Cl-modified (100) Si (2×1 reconstruction, starting termination of one H per dimer atom, 3.4 Cl-for-H substitutions per nm²), recoil ejection of Cl from the surface, outermost Cl atom with 1 Cl-Si bond to the surface, recoil along the outward surface normal, 1.18 nm² cell, 0 K by r2SCAN molecular dynamics (remark: this method missed its lab check on differences between elements' cohesive energies; from the kinematics of one elastic head-on hit from behind, so not a sputtering threshold) → minimum He ion energy to give the threshold recoil 13.6 eV, minimum Ne ion energy to give the threshold recoil 5.37 eV, minimum Ar ion energy to give the threshold recoil 4.98 eV, minimum Kr ion energy to give the threshold recoil 5.94 eV, minimum Xe ion energy to give the threshold recoil 7.42 eV, minimum electron energy to give the threshold recoil 74.8 keV